First-principles data

When an O atom (bonded to 3 In and 1 Zn; 3.75 Å from the defect) at interstitial H (charge -1; as H on metal; nearest metals In at 1.8 Å, Zn at 2.1 Å, Ga at 2.7 Å, Zn at 3.1 Å and Ga at 3.5 Å) in amorphous phase of In-Ga-Zn-O with 3:2:1 cation stoichiometry is calculated with LAK on r2SCAN geometries (remark: such values missed their lab check; a learned potential made the glass; usually not the lowest form at this charge), the ¹⁷O NMR quadrupolar coupling parameter C_Q is 2.33 MHz.

We ran HSE06 on r2SCAN geometries on an O atom (bonded to 2 Ga and 2 Zn; 3.09 Å from the defect) at interstitial H (charge +1; as a hydroxyl; nearest metals Ga at 2.4 Å, Zn at 2.5 Å, Ga at 2.5 Å, Ga at 2.6 Å and Zn at 3.3 Å) in amorphous Ga-Zn mixed oxide with a molar Ga-to-Zn ratio of 2:1 (remark: such values missed their lab check; a learned potential made the glass; the sign means little, as η is near 1) and found that its ¹⁷O NMR quadrupolar coupling parameter C_Q is 3.34 MHz.

We ran r²SCAN on an O atom (bonded to 2 Ga and 2 Zn; to 2 Ga and 1 Zn without the defect; 2.81 Å from the defect) at an O vacancy (charge +2; the missing O was bonded to 4 Zn; nearest metals Zn at 1.8 Å, Zn at 2.1 Å, Zn at 2.4 Å, Zn at 2.5 Å and Ga at 3.0 Å) in amorphous Ga-Zn mixed oxide with a molar Ga-to-Zn ratio of 1:1 (remark: such values missed their lab check; a learned potential made the glass) and found that its ¹⁷O NMR quadrupolar coupling parameter C_Q is 4.24 MHz and its EFG asymmetry parameter η is 0.43.

When an O atom (bonded to 3 In; 2.54 Å from the defect) at interstitial H (charge -1; as a hydroxyl; nearest metals In at 2.7 Å, In at 2.8 Å, In at 2.8 Å, In at 3.0 Å and In at 3.0 Å) in amorphous phase of In-Ga-Zn-O with 10:1:1 cation stoichiometry is calculated with HSE06 on r2SCAN geometries (remark: such values missed their lab check; a learned potential made the glass; metals trap two of the electrons, and in HSE06 such forms are almost never as stable as charge +1; includes a lasting rearrangement of the glass), the ¹⁷O NMR quadrupolar coupling parameter C_Q is 5.37 MHz.

We ran HSE06 on r2SCAN geometries on an O atom (neighbours Zn at 2.05 Å (which has 4 O), In at 2.10 Å (5 O), In at 2.22 Å (7 O), In at 2.24 Å (5 O); 3.9 Å from the defect) at an O vacancy holding one H (charge +1; as H on metal; the missing O was bonded to 4 In and 1 Zn; nearest metals Zn at 2.1 Å, In at 2.3 Å, In at 2.3 Å, In at 2.5 Å and In at 2.7 Å) in amorphous In-Zn mixed oxide with a molar In-to-Zn ratio of 2:1 (remark: such values missed their lab check; a learned potential made the glass) and found that its ¹⁷O NMR quadrupolar coupling parameter C_Q is 0.83 MHz and its EFG asymmetry parameter η is 0.33.

When an O atom (bonded to 3 Ga; to 4 Ga without the defect; 3.02 Å from the defect) at an O vacancy (charge 0; the missing O was bonded to 3 Ga and 1 Zn; nearest metals Ga at 1.4 Å, Ga at 1.8 Å, Zn at 2.6 Å, Ga at 2.8 Å and Ga at 3.5 Å) in amorphous Ga-Zn oxide (Ga:Zn = 5:1) is calculated with HSE06 on r2SCAN geometries (remark: such values missed their lab check; a learned potential made the glass; includes a lasting rearrangement of the glass), the ¹⁷O NMR quadrupolar coupling parameter C_Q is 5.91 MHz.

We ran HSE06 on r2SCAN geometries on an O atom (bonded to 3 Ga; 3.24 Å from the defect) at an O vacancy (charge 0; the missing O was bonded to 1 In, 1 Ga and 1 Zn; nearest metals Ga at 1.5 Å, In at 1.6 Å, Zn at 2.2 Å, Ga at 3.3 Å and Ga at 3.6 Å) in amorphous In-Ga-Zn oxide (In:Ga:Zn = 1:4:1) (remark: such values missed their lab check; a learned potential made the glass) and found that its ¹⁷O NMR quadrupolar coupling parameter C_Q is 5.72 MHz.

When an O atom (bonded to 3 In and 1 Ga; 3.50 Å from the defect) at an O vacancy (charge 0; the missing O was bonded to 3 In; nearest metals In at 1.6 Å, In at 1.8 Å, In at 2.3 Å, Ga at 3.6 Å and In at 3.8 Å) in amorphous In-Ga mixed oxide with a molar In-to-Ga ratio of 3:1 is calculated with r²SCAN (remark: such values missed their lab check; a learned potential made the glass), the ¹⁷O NMR quadrupolar coupling parameter C_Q is 3.02 MHz and the EFG asymmetry parameter η is 0.63.

We ran r²SCAN on an O atom (bonded to 3 In and 1 Zn at 2.04 to 2.34 Å) in amorphous In-Zn oxide (In:Zn = 5:1) (defect-free, quenched sample 5) (remark: such values missed their lab check; a learned potential made the glass; the sign means little, as η is near 1) and found that its ¹⁷O NMR quadrupolar coupling parameter C_Q is 2.55 MHz and its EFG asymmetry parameter η is 0.94.

When an O atom (bonded to 1 In and 2 Ga at 1.84 to 2.05 Å) in amorphous InGaZnO4 (cooled at 3 K/ps) (defect-free, quenched sample 6) is calculated with HSE06 on r2SCAN geometries (remark: such values missed their lab check; a learned potential made the glass), the ¹⁷O NMR quadrupolar coupling parameter C_Q is 5.74 MHz.

We ran HSE06 on r2SCAN geometries on an O atom (bonded to 2 Ga and 2 Zn; 2.81 Å from the defect) at interstitial H (charge +1; as a hydroxyl; nearest metals Zn at 2.2 Å, Zn at 2.6 Å, Ga at 2.7 Å, Ga at 2.8 Å and In at 2.9 Å) in amorphous phase of In-Ga-Zn-O with 1:2:1 cation stoichiometry (remark: such values missed their lab check; a learned potential made the glass) and found that its ¹⁷O NMR quadrupolar coupling parameter C_Q is -2.62 MHz.

We ran LAK on r2SCAN geometries on an O atom (bonded to 3 In and 1 Zn; 3.37 Å from the defect) at interstitial H (charge -1; as a hydroxyl; nearest metals Zn at 2.3 Å, Zn at 2.6 Å, In at 2.7 Å, In at 2.9 Å and In at 2.9 Å) in amorphous phase of In-Ga-Zn-O with 5:1:6 cation stoichiometry (remark: such values missed their lab check; a learned potential made the glass; it may ionize in a larger cell; metals trap two of the electrons, and in HSE06 such forms are almost never as stable as charge +1; includes a lasting rearrangement of the glass) and found that its ¹⁷O NMR quadrupolar coupling parameter C_Q is 3.00 MHz.

When an O atom (bonded to 4 In at 2.08 to 2.32 Å) in amorphous In-Ga mixed oxide with a molar In-to-Ga ratio of 2:1 (defect-free, quenched sample 3) is calculated with HSE06 on r2SCAN geometries (remark: such values missed their lab check; a learned potential made the glass), the ¹⁷O NMR quadrupolar coupling parameter C_Q is -0.69 MHz.

When an O atom (neighbours Ga at 1.79 Å (which has 4 O), Ga at 1.91 Å (5 O), In at 2.11 Å (5 O), In at 2.51 Å (6 O); 2.61 Å from the defect) at interstitial H (charge -1; as H on metal; nearest metals Ga at 1.6 Å, In at 2.5 Å, Ga at 2.7 Å, Ga at 2.8 Å and In at 3.5 Å) in amorphous In-Ga oxide (In:Ga = 1:2) is calculated with LAK on r2SCAN geometries (remark: such values missed their lab check; a learned potential made the glass; usually not the lowest form at this charge; includes a lasting rearrangement of the glass), the ¹⁷O NMR quadrupolar coupling parameter C_Q is 2.81 MHz and the EFG asymmetry parameter η is 0.77.

We ran LAK on r2SCAN geometries on an O atom (bonded to 1 Ga and 2 Zn; to 1 Ga and 3 Zn without the defect; 2.78 Å from the defect) at interstitial H (charge -1; as H on metal; nearest metals Zn at 1.6 Å, Ga at 1.7 Å, Ga at 3.1 Å, Zn at 3.2 Å and Zn at 3.4 Å) in amorphous Ga-Zn mixed oxide with a molar Ga-to-Zn ratio of 1:5 (remark: such values missed their lab check; a learned potential made the glass; usually not the lowest form at this charge) and found that its ¹⁷O NMR quadrupolar coupling parameter C_Q is 3.99 MHz.

When an O atom (bonded to 1 In and 3 Zn; 2.72 Å from the defect) at an O vacancy holding two H (charge +2; as one H on metal and a hydroxyl; the missing O was bonded to 4 In; nearest metals In at 2.2 Å, In at 2.2 Å, In at 2.5 Å, Zn at 3.0 Å and In at 3.1 Å) in amorphous phase of In-Ga-Zn-O with 2:1:3 cation stoichiometry is calculated with HSE06 on r2SCAN geometries (remark: such values missed their lab check; a learned potential made the glass; includes a lasting rearrangement of the glass), the ¹⁷O NMR quadrupolar coupling parameter C_Q is -1.98 MHz.

When an O atom (bonded to 2 In and 1 Ga; 2.97 Å from the defect) (the higher in coupling of 2 such) at an O vacancy (charge +2; the missing O was bonded to 1 In and 2 Ga; nearest metals Ga at 1.7 Å, Ga at 1.8 Å, In at 2.1 Å, Ga at 2.9 Å and Ga at 3.2 Å) in amorphous In-Ga mixed oxide with a molar In-to-Ga ratio of 1:1 is calculated with r²SCAN (remark: such values missed their lab check; a learned potential made the glass; includes a lasting rearrangement of the glass), the ¹⁷O NMR quadrupolar coupling parameter C_Q is 5.92 MHz and the EFG asymmetry parameter η is 0.28.

When an O atom (bonded to 2 Ga and 1 Zn; 2.72 Å from the defect) at interstitial H (charge -1; as H on metal; nearest metals Zn at 1.6 Å, Ga at 1.7 Å, Ga at 3.2 Å, Ga at 3.5 Å and Zn at 3.6 Å) in amorphous In-Ga-Zn oxide (In:Ga:Zn = 2:3:1) is calculated with HSE06 on r2SCAN geometries (remark: such values missed their lab check; a learned potential made the glass; usually not the lowest form at this charge), the ¹⁷O NMR quadrupolar coupling parameter C_Q is 4.39 MHz.

When an O atom (bonded to 4 In; 3.18 Å from the defect) at an O vacancy holding one H (charge +1; as H on metal; the missing O was bonded to 4 In; nearest metals In at 2.2 Å, In at 2.3 Å, In at 2.3 Å, In at 2.6 Å and In at 3.9 Å) in amorphous In2O3 is calculated with HSE06 on r2SCAN geometries (remark: such values missed their lab check; a learned potential made the glass; the sign means little, as η is near 1), the ¹⁷O NMR quadrupolar coupling parameter C_Q is -3.17 MHz.

When an O atom (bonded to 2 In and 2 Ga; 3.34 Å from the defect) at an O vacancy holding one H (charge +1; as H on metal; the missing O was bonded to 3 Ga; nearest metals Ga at 1.7 Å, Ga at 2.1 Å, Ga at 2.2 Å, Ga at 3.4 Å and Ga at 3.6 Å) in amorphous In-Ga oxide (In:Ga = 1:5) is calculated with HSE06 on r2SCAN geometries (remark: such values missed their lab check; a learned potential made the glass; the structure isn't a minimum in HSE06), the ¹⁷O NMR quadrupolar coupling parameter C_Q is -2.48 MHz.

When an O atom (bonded to 4 Zn; 2.64 Å from the defect) at an O vacancy with one H 2.5 Å away (charge -1; as H on metal; the missing O was bonded to 1 In and 3 Zn; the metals nearest to the vacant site are In at 1.6 Å, Zn at 1.8 Å, Zn at 1.8 Å, Zn at 2.1 Å and In at 3.4 Å) in amorphous In-Zn mixed oxide with a molar In-to-Zn ratio of 1:2 is calculated with LAK on r2SCAN geometries (remark: such values missed their lab check; a learned potential made the glass; it may ionize in a larger cell; metals trap two of the electrons, and in HSE06 such forms are almost never as stable as charge +1), the ¹⁷O NMR quadrupolar coupling parameter C_Q is -1.80 MHz.

When an O atom (bonded to 3 Ga at 1.84 to 1.93 Å) in amorphous Ga2O3 (defect-free, quenched sample 5) is calculated with HSE06 on r2SCAN geometries (remark: such values missed their lab check; a learned potential made the glass), the ¹⁷O NMR quadrupolar coupling parameter C_Q is 6.43 MHz.

When an O atom (bonded to 2 Ga and 1 Zn; 3.97 Å from the defect) at an O vacancy (charge 0; the missing O was bonded to 1 Ga and 2 Zn; nearest metals Ga at 1.5 Å, Zn at 1.5 Å, Zn at 2.1 Å, Ga at 3.2 Å and Zn at 3.4 Å) in amorphous Ga-Zn mixed oxide with a molar Ga-to-Zn ratio of 1:2 is calculated with r²SCAN (remark: such values missed their lab check; a learned potential made the glass), the ¹⁷O NMR quadrupolar coupling parameter C_Q is 4.95 MHz and the EFG asymmetry parameter η is 0.77.

We ran HSE06 on r2SCAN geometries on an O atom (bonded to 1 In and 3 Zn at 1.92 to 2.14 Å) in amorphous In-Zn oxide (In:Zn = 1:1) (defect-free, quenched sample 7) (remark: such values missed their lab check; a learned potential made the glass) and found that its ¹⁷O NMR quadrupolar coupling parameter C_Q is 2.29 MHz.

We ran r²SCAN on an O atom (bonded to 2 In and 1 Zn; 2.55 Å from the defect) at an O vacancy (charge +2; the missing O was bonded to 2 In and 1 Zn; nearest metals Zn at 2.2 Å, In at 2.3 Å, In at 2.4 Å, Zn at 2.7 Å and In at 3.0 Å) in amorphous In-Ga-Zn oxide (In:Ga:Zn = 3:1:2) (remark: such values missed their lab check; a learned potential made the glass; includes a lasting rearrangement of the glass) and found that its ¹⁷O NMR quadrupolar coupling parameter C_Q is 5.38 MHz and its EFG asymmetry parameter η is 0.71.

We ran LAK on r2SCAN geometries on an O atom (bonded to 2 In and 1 Ga; 3.08 Å from the defect) at an O vacancy holding two H (charge 0; as two H on metals; the missing O was bonded to 1 In, 1 Ga and 1 Zn; nearest metals Ga at 1.7 Å, Zn at 2.1 Å, In at 2.2 Å, Zn at 3.4 Å and Ga at 3.5 Å) in amorphous phase of In-Ga-Zn-O with 2:1:2 cation stoichiometry (remark: such values missed their lab check; a learned potential made the glass) and found that its ¹⁷O NMR quadrupolar coupling parameter C_Q is 4.04 MHz.

When an O atom (bonded to 2 In, 1 Ga and 1 Zn at 1.80 to 2.23 Å) in amorphous phase of In-Ga-Zn-O with 3:1:1 cation stoichiometry (defect-free, quenched sample 7) is calculated with r²SCAN (remark: such values missed their lab check; a learned potential made the glass), the ¹⁷O NMR quadrupolar coupling parameter C_Q is -3.53 MHz and the EFG asymmetry parameter η is 0.52.

When an O atom (bonded to 1 Ga and 2 Zn; 2.81 Å from the defect) at interstitial H (charge -1; as H on metal; nearest metals Zn at 1.6 Å, Ga at 1.8 Å, Zn at 2.9 Å, Ga at 3.0 Å and Ga at 3.3 Å) in amorphous In-Ga-Zn oxide (In:Ga:Zn = 1:1:2) is calculated with HSE06 on r2SCAN geometries (remark: such values missed their lab check; a learned potential made the glass; usually not the lowest form at this charge; includes a lasting rearrangement of the glass), the ¹⁷O NMR quadrupolar coupling parameter C_Q is 4.42 MHz.

We ran LAK on r2SCAN geometries on an O atom (bonded to 1 Ga and 2 Zn; 3.30 Å from the defect) at an O vacancy (charge 0; the missing O was bonded to 1 Ga and 3 Zn; nearest metals Zn at 1.5 Å, Ga at 1.6 Å, Zn at 2.0 Å, Zn at 2.7 Å and Zn at 3.5 Å) in amorphous In-Ga-Zn oxide (In:Ga:Zn = 1:3:6) (remark: such values missed their lab check; a learned potential made the glass) and found that its ¹⁷O NMR quadrupolar coupling parameter C_Q is 3.94 MHz.

We ran r²SCAN on an O atom (bonded to 4 In; 3.95 Å from the defect) at an O vacancy (charge 0; the missing O was bonded to 3 In and 1 Zn; nearest metals Zn at 1.7 Å, In at 2.0 Å, In at 2.2 Å, In at 2.8 Å and Zn at 3.0 Å) in amorphous phase of In-Ga-Zn-O with 5:1:3 cation stoichiometry (remark: such values missed their lab check; a learned potential made the glass; it may ionize in a larger cell) and found that its ¹⁷O NMR quadrupolar coupling parameter C_Q is -2.28 MHz and its EFG asymmetry parameter η is 0.77.

We ran r²SCAN on an O atom (bonded to 1 In and 3 Zn; 3.17 Å from the defect) at an O vacancy with one H 3.8 Å away (charge -1; as H on metal; the missing O was bonded to 1 In, 1 Ga and 2 Zn; the metals nearest to the vacant site are Zn at 1.6 Å, In at 1.6 Å, Zn at 2.1 Å, Zn at 2.4 Å and Ga at 2.9 Å) in amorphous phase of In-Ga-Zn-O with 1:1:4 cation stoichiometry (remark: such values missed their lab check; a learned potential made the glass; it may ionize in a larger cell; metals trap two of the electrons, and in HSE06 such forms are almost never as stable as charge +1) and found that its ¹⁷O NMR quadrupolar coupling parameter C_Q is 3.06 MHz and its EFG asymmetry parameter η is 0.40.

When an O atom (bonded to 2 In and 1 Ga at 1.86 to 2.08 Å) in amorphous phase of In-Ga-Zn-O with 4:1:1 cation stoichiometry (defect-free, quenched sample 6) is calculated with HSE06 on r2SCAN geometries (remark: such values missed their lab check; a learned potential made the glass), the ¹⁷O NMR quadrupolar coupling parameter C_Q is 5.82 MHz.